Calculated properties

With MS2, we obtain for a Ga3NPAs(100) slab (Imm2, no. 44) (film thickness 7.4 Å) an E_vac − E_VBM of 4.9 eV.
Calculations on Au4Ag2CdSn2 (Cm) with PET-OMat-S (machine-learned potential) yield a bulk modulus K of 70 GPa.
Calculations on Rh5CuAl6 (Immm, no. 71) with PBEsol yield a Debye temperature from elastic constants of 450.1 K.
Calculations on Mn_{Ge} in Hf2Ge (I4/mcm, no. 140) (1 of 8 replaced) with PBEsol yield a density of states within about 0.4 eV of the Fermi energy of 0.745 states/eV per atom, a spin polarisation near the Fermi level of -2.17 %, a net spin magnetization integrated over the cell of 1.154 Bohr magnetons and a largest single-site spin moment (m_max) of 0.972 Bohr magnetons.
Calculations on an InGa3N3As(010) slab (Cm, no. 8) (film thickness 5.2 Å) with r²SCAN yield an E_vac − E_VBM of 5.4 eV.
Calculations on SnGe2Si13 (Cm, no. 8) with TPSSh yield a calculated widest band gap in the vicinity of the Fermi level of 0.662 eV and a calculated E_LUMO − E_HOMO of 0.662 eV.
Calculations on Hf2TaS4Se2 (P-3m1, no. 164) with HSE06+D3(BJ) yield a density of states within about 0.4 eV of the Fermi energy of 0.241 states/eV per atom.
With r2SCAN+rVV10, we obtain for Va_{Ni} (q = 0) (8-fold site) in Pt2Ni3Al5 (P4/mmm, no. 123) (40-atom host supercell, chemical potentials taken from the elemental phases) (remark: doubtful: it includes the strain energy of another functional's geometry) a formation energy E_f of 1.1 eV.
With PBEsol, we obtain for In_{Hf} in BaPbHf2O6 (Amm2, no. 38) (1 of 6 replaced) (remark: doubtful: the moment doesn't fit the electron count, so bands are partly filled on this k-mesh) a net spin magnetization integrated over the cell of 0.808 Bohr magnetons and a largest single-site spin moment (m_max) of 0.068 Bohr magnetons.
Calculations on B_{i} (q = 0) in ZrMnRh2 (P4/mmm, no. 123) (32-atom host supercell, chemical potentials taken from the elemental phases) with PBEsol (remark: not the ground state) yield a formation energy E_f of -0.5 eV.
Calculations on a Mg4ZnIn5(100) slab (P-1, no. 2) (film thickness 10.1 Å) with PBEsol yield a density of states within about 0.2 eV of the Fermi energy of 0.403 states/eV per atom.
With HSE06, we obtain for the (001) surface of MoGe2O6 (C2/c) (10.6 Å film) a largest single-site spin moment (m_max) of 0.531 Bohr magnetons.
With r2SCAN+SOC, we obtain for the (100) surface of Rh4Pt (I4/m) (9.0 Å film) a density of states within about 0.2 eV of the Fermi energy of 1.478 states/eV per atom.
Calculations on Mg5Pd4Ni (P4/mmm) with BEEF-vdW (remark: doubtful) yield a density of states within about 0.2 eV of the Fermi energy of 0.343 states/eV per atom.
With PBEsol, we obtain for C14 NbCr2 a density of states within about 0.4 eV of the Fermi energy of 1.121 states/eV per atom.
Calculations on Va_{Ge} (q = 0) (site 8 of 9) in Sn3Ge9Si2 (P1, no. 1) (28-atom host supercell, chemical potentials taken from the elemental phases) with r²SCAN yield a formation energy E_f of 1.9 eV.